DFT results

At the PBE+D3 level, BeSe (beryllium selenide) (space group P42/mnm) (remark: doubtful: it includes the strain energy of another functional's geometry) shows an E − EWZ of 74.17 meV per atom.
According to PET-OMat-S+D3(BJ) (machine-learned potential), B3 MgTe has an E − EWZ of 1.73 meV per atom.
According to RPBE, AlP (aluminum phosphide) (space group P-6m2) (remark: doubtful: it includes the strain energy of another functional's geometry) has an E − EWZ of 515.1 meV per atom.
At the rSCAN level, cubic AlN (space group F-43m) shows an E − EWZ of 24.29 meV per atom.
According to PBEsol+D3(BJ), cubic ZnSe has an E − EWZ of -4.90 meV per atom.
At the LDA level, CuCl (copper chloride) (space group Fm-3m) (remark: doubtful: it includes the strain energy of another functional's geometry) shows an E − EWZ of 154.3 meV per atom.
At the MACE-MPA-0 (machine-learned potential) level, rock-salt GaN shows an E − EWZ of 505.7 meV per atom.
At the WC level, CdSe (cadmium selenide) (space group P-6m2) (remark: doubtful: it includes the strain energy of another functional's geometry) shows an E − EWZ of 270.0 meV per atom.
According to PBE0, InN (indium nitride) (space group P63/mmc) (remark: doubtful: it includes the strain energy of another functional's geometry) has an E − EWZ of 398.9 meV per atom.
At the Stillinger-Weber (force field) level, 4H-ZnS (space group P63mc) (relaxed from P63mc polymorph 2) shows an E − EWZ of 0.00 meV per atom.
According to PBE, 6H-SiC (space group P63mc) (started as P63mc) has an E − EWZ of -3.48 meV per atom.
At the r2SCAN level, CdS (cadmium sulfide) (space group P-6m2) (remark: doubtful: it includes the strain energy of another functional's geometry) shows an E − EWZ of 309.9 meV per atom.
At the PW91 level, GaSb (space group Immm) (remark: doubtful: it includes the strain energy of another functional's geometry) shows an E − EWZ of 193.1 meV per atom.
At the PBE+D3 level, ZnO (space group F-43m) shows an E − EWZ of 6.54 meV per atom.
At the GFN1-xTB (tight binding) level, B1 N1 (space group P63/mmc) (atoms initially in the NiAs-type arrangement) shows an E − EWZ of 1956 meV per atom.
According to SevenNet-l3i5 (machine-learned potential), c-BP has an E − EWZ of -4.12 meV per atom.
According to GFN1-xTB (tight binding), zinc-blende Si0.5Ge0.5 has an E − EWZ of -12.77 meV per atom.
At the r2SCAN+D3(BJ) level, AlSb (space group F-43m) shows an E − EWZ of -7.76 meV per atom.
At the rVV10 level, zinc-blende MgO shows an E − EWZ of 32.22 meV per atom.
According to PET-MAD-S 1.6 (machine-learned potential), θ-TaN has an E − EWZ of -416.2 meV per atom.
According to LDA, zinc-blende AgI (initial space group I-4m2) has an E − EWZ of -0.10 meV per atom.
At the MACE-MPA-0 (machine-learned potential) level, HgTe (space group P63/mmc) shows an E − EWZ of 201.8 meV per atom.
At the GFN1-xTB (tight binding) level, rock-salt InAs (space group Fm-3m) shows an E − EWZ of -372.4 meV per atom.
At the PET-MAD-S 1.6 (machine-learned potential) level, GaP (gallium phosphide) (space group P63/mmc) shows an E − EWZ of 527.6 meV per atom.